{"compound": "Sn2Ge7Si", "space_group": "R3m", "method": "DFT (PBE)", "lattice constant a [Å]": 4.184, "lattice constant c [Å]": 51.22, "density [g/cm³]": 4.965, "mean distance to the nearest neighbour [Å]": 2.507}
{"compound": "ZnLa2O4", "space_group": "I4/mmm", "method": "DFT (PBEsol)", "lattice constant a [Å]": 3.891, "lattice constant c [Å]": 12.55, "density [g/cm³]": 7.116, "mean distance to the nearest neighbour [Å]": 2.134}
{"compound": "YLuO3", "space_group": "R32", "system": "+2% biaxial strain in the (11-20) plane", "method": "DFT (PBE)", "lattice constant a [Å]": 5.808, "lattice constant c [Å]": 15.41, "density [g/cm³]": 7.034, "mean distance to the nearest neighbour [Å]": 2.228, "shortest distance from O to its first shell of neighbours [Å]": 2.213, "longest distance from O to its first shell of neighbours [Å]": 2.406}
{"compound": "Mg2CdZnS4", "space_group": "I-42m", "method": "DFT (PBE)", "lattice constant a [Å]": 5.712, "lattice constant c [Å]": 11.27, "density [g/cm³]": 3.203, "mean distance to the nearest neighbour [Å]": 2.417, "shortest distance from Cd to its first shell of neighbours [Å]": 2.567, "longest distance from Cd to its first shell of neighbours [Å]": 2.567}
{"compound": "GaAlO3", "space_group": "R32", "method": "DFT (PBE)", "lattice constant a [Å]": 4.941, "lattice constant c [Å]": 13.37, "density [g/cm³]": 5.101, "mean distance to the nearest neighbour [Å]": 1.914, "shortest distance from Al to its first shell of neighbours [Å]": 1.888, "longest distance from Al to its first shell of neighbours [Å]": 2.000}
{"compound": "CoAsP3", "space_group": "C2/c", "method": "DFT (PBE)", "lattice constant a [Å]": 5.325, "lattice constant b [Å]": 10.68, "lattice constant c [Å]": 11.27, "β of the conventional cell [°]": 91.70}
{"compound": "W4SeS7", "space_group": "Cm", "method": "PBE+D3(BJ)", "lattice constant a [Å]": 25.07, "lattice constant b [Å]": 3.169, "lattice constant c [Å]": 5.486, "density [g/cm³]": 8.109, "mean distance to the nearest neighbour [Å]": 2.417, "β of the conventional cell [°]": 102.6}
{"compound": "Li2NF", "space_group": "P-6m2", "system": "at 15 GPa", "method": "DFT (PBEsol)", "lattice constant a [Å]": 2.858, "lattice constant c [Å]": 8.404, "density [g/cm³]": 2.619, "mean distance to the nearest neighbour [Å]": 1.773, "shortest distance from F to its first shell of neighbours [Å]": 1.956, "longest distance from F to its first shell of neighbours [Å]": 2.030}
{"compound": "GaAl2As3", "space_group": "Imm2", "system": "at 4.5 GPa", "method": "DFT (PBEsol)", "lattice constant a [Å]": 3.941, "lattice constant b [Å]": 11.82, "lattice constant c [Å]": 5.568, "density [g/cm³]": 4.462, "mean distance to the nearest neighbour [Å]": 2.411, "shortest distance from As to its first shell of neighbours [Å]": 2.409}
{"compound": "filled skutterudite CaFe4Sb12", "method": "DFT (PBE)", "lattice constant a [Å]": 9.195, "measured": "a = 9.171 Å (skutterudite)"}
{"compound": "2H-SnS2", "space_group": "P-3m1", "system": "-3.6% biaxial strain in the (0001) plane", "method": "PBE+D3(BJ)", "lattice constant a [Å]": 3.535, "lattice constant c [Å]": 5.967, "density [g/cm³]": 4.701, "mean distance to the nearest neighbour [Å]": 2.547, "shortest distance from S to its first shell of neighbours [Å]": 2.547, "longest distance from S to its first shell of neighbours [Å]": 2.547, "measured": "unstrained SnS2 (CdI2 type, P-3m1): a = 3.646, c = 5.88 Å; unstrained SnS2 (P-3m1): density = 4.5 g/cm³ (288 to 298 K)"}
{"compound": "Nb2WRuO8", "space_group": "Cmm2", "method": "DFT (PBE)", "lattice constant a [Å]": 6.898, "lattice constant b [Å]": 6.951, "lattice constant c [Å]": 5.751, "density [g/cm³]": 7.212, "mean distance to the nearest neighbour [Å]": 1.997}
{"compound": "ScGe2SbSe5", "space_group": "P3m1", "system": "-3% uniaxial strain along [1-100]", "method": "rev-vdW-DF2", "lattice constant a [Å]": 3.881, "lattice constant c [Å]": 16.11, "density [g/cm³]": 5.483, "mean distance to the nearest neighbour [Å]": 2.710, "shortest distance from Ge to its first shell of neighbours [Å]": 2.709, "longest distance from Ge to its first shell of neighbours [Å]": 2.890}
{"compound": "La3YO6", "space_group": "P3m1", "system": "-3% uniaxial strain along [1-100]", "method": "DFT (PBE)", "lattice constant a [Å]": 3.820, "lattice constant c [Å]": 12.32, "density [g/cm³]": 6.255, "mean distance to the nearest neighbour [Å]": 2.351, "shortest distance from La to its first shell of neighbours [Å]": 2.324, "longest distance from La to its first shell of neighbours [Å]": 2.739}
{"compound": "Mo2SSeTe2", "space_group": "Cm", "method": "rVV10", "lattice constant a [Å]": 27.72, "lattice constant b [Å]": 3.440, "lattice constant c [Å]": 5.937, "density [g/cm³]": 6.669, "mean distance to the nearest neighbour [Å]": 2.569, "β of the conventional cell [°]": 100.9}
{"compound": "LaMn4C4", "space_group": "P42/n", "method": "DFT (PBE)", "lattice constant a [Å]": 7.107, "lattice constant c [Å]": 3.633}
{"compound": "HfTiS4", "space_group": "P2/m", "method": "PBE+D3(BJ)", "lattice constant a [Å]": 5.637, "lattice constant b [Å]": 3.492, "lattice constant c [Å]": 6.038, "density [g/cm³]": 4.954, "mean distance to the nearest neighbour [Å]": 2.449, "β of the conventional cell [°]": 90.04}
{"compound": "BaCa3O4", "space_group": "C2/m", "method": "DFT (PBEsol)", "lattice constant a [Å]": 11.63, "lattice constant b [Å]": 3.486, "lattice constant c [Å]": 6.186, "density [g/cm³]": 4.328, "mean distance to the nearest neighbour [Å]": 2.376, "β of the conventional cell [°]": 100.2}
{"compound": "FeNiB", "space_group": "Fmmm", "system": "-1% biaxial strain in the (010) plane", "method": "DFT (PBE)", "lattice constant a [Å]": 4.170, "lattice constant b [Å]": 7.106, "lattice constant c [Å]": 7.161, "density [g/cm³]": 7.846, "mean distance to the nearest neighbour [Å]": 2.127, "shortest distance from Ni to its first shell of neighbours [Å]": 2.142}
{"compound": "Ba3TaTi2O9", "space_group": "P4/mmm", "system": "at 9 GPa", "method": "r2SCAN meta-GGA", "lattice constant a [Å]": 3.977, "lattice constant c [Å]": 11.95, "density [g/cm³]": 7.318, "mean distance to the nearest neighbour [Å]": 2.129, "shortest distance from Ta to its first shell of neighbours [Å]": 1.977, "longest distance from Ta to its first shell of neighbours [Å]": 1.989}
{"compound": "WCr2B3", "space_group": "Amm2", "method": "DFT (PBEsol)", "lattice constant a [Å]": 8.873, "lattice constant b [Å]": 3.008, "lattice constant c [Å]": 8.031, "density [g/cm³]": 9.926, "mean distance to the nearest neighbour [Å]": 1.987, "shortest distance from B to its first shell of neighbours [Å]": 1.747}
{"compound": "1T-TiTe2", "method": "PBE+D3(BJ)", "lattice constant a [Å]": 3.688, "lattice constant c [Å]": 6.354, "density [g/cm³]": 6.723, "mean distance to the nearest neighbour [Å]": 2.745, "measured": "a = 3.764 Å (CdI2 type, X-ray diffraction), density = 6.26 g/cm³ (CdI2 type, X-ray diffraction)"}
{"compound": "Zr3NbC4", "space_group": "R-3m", "system": "+1% biaxial strain in the (0001) plane", "method": "DFT (PBEsol)", "lattice constant a [Å]": 3.292, "lattice constant c [Å]": 31.79, "density [g/cm³]": 6.922, "mean distance to the nearest neighbour [Å]": 2.305, "shortest distance from Nb to its first shell of neighbours [Å]": 2.267, "longest distance from Nb to its first shell of neighbours [Å]": 2.267}
{"compound": "NiAg2Al3", "space_group": "P4/mmm", "system": "+1.5% biaxial strain in the (001) plane", "method": "DFT (PBE)", "lattice constant a [Å]": 2.998, "lattice constant c [Å]": 10.11, "density [g/cm³]": 6.497, "mean distance to the nearest neighbour [Å]": 2.662, "shortest distance from Al to its first shell of neighbours [Å]": 2.518, "longest distance from Al to its first shell of neighbours [Å]": 2.998}
{"compound": "Cd5ZnS6", "space_group": "P3m1", "system": "+1% biaxial strain in the (0001) plane", "method": "DFT (PBEsol)", "lattice constant a [Å]": 4.099, "lattice constant c [Å]": 19.82, "density [g/cm³]": 4.720, "mean distance to the nearest neighbour [Å]": 2.478, "shortest distance from S to its first shell of neighbours [Å]": 2.325, "longest distance from S to its first shell of neighbours [Å]": 2.531}
{"compound": "MgZn3O4", "space_group": "Cm", "system": "-2.4% biaxial strain in the (100) plane", "method": "DFT (PBEsol)", "lattice constant a [Å]": 11.95, "lattice constant b [Å]": 3.172, "lattice constant c [Å]": 5.467, "density [g/cm³]": 5.128, "mean distance to the nearest neighbour [Å]": 1.951, "shortest distance from Zn to its first shell of neighbours [Å]": 1.948}
{"compound": "ScBN2", "space_group": "Cm", "system": "+2% biaxial strain in the (001) plane", "method": "DFT (PBE)", "lattice constant a [Å]": 15.20, "lattice constant b [Å]": 2.935, "lattice constant c [Å]": 5.737, "density [g/cm³]": 3.475, "mean distance to the nearest neighbour [Å]": 1.713, "shortest distance from B to its first shell of neighbours [Å]": 1.420}
{"compound": "MoPtNiAl3", "space_group": "Amm2", "system": "-1.2% uniaxial strain along [100]", "method": "r2SCAN meta-GGA", "lattice constant a [Å]": 3.438, "lattice constant b [Å]": 3.931, "lattice constant c [Å]": 12.23, "density [g/cm³]": 8.655, "mean distance to the nearest neighbour [Å]": 2.596, "shortest distance from Mo to its first shell of neighbours [Å]": 2.611}
{"compound": "Y5Rh11Co4C4", "space_group": "P4/mmm", "method": "DFT (PBE)", "lattice constant a [Å]": 4.047, "lattice constant c [Å]": 20.81}
{"compound": "ScBa2Au3O7", "space_group": "Pmmm", "system": "at 8 GPa", "method": "DFT (PBEsol)", "lattice constant a [Å]": 3.811, "lattice constant b [Å]": 4.099, "lattice constant c [Å]": 11.99, "density [g/cm³]": 9.067, "mean distance to the nearest neighbour [Å]": 2.147, "mean distance from the Au site to its first shell of neighbours [Å]": 2.067}
{"compound": "WMo3", "space_group": "P4/mmm", "system": "+1.5% biaxial strain in the (001) plane", "method": "DFT (PBEsol)", "lattice constant a [Å]": 3.181, "lattice constant c [Å]": 6.209, "density [g/cm³]": 12.47, "mean distance to the nearest neighbour [Å]": 2.732, "shortest distance from W to its first shell of neighbours [Å]": 2.735, "longest distance from W to its first shell of neighbours [Å]": 2.735}
{"compound": "Sr2Sn2As3Cl3", "space_group": "Cm", "method": "DFT (PBE)", "lattice constant a [Å]": 15.89, "lattice constant b [Å]": 4.517, "lattice constant c [Å]": 8.936, "density [g/cm³]": 4.219, "mean distance to the nearest neighbour [Å]": 2.799, "β of the conventional cell [°]": 114.1}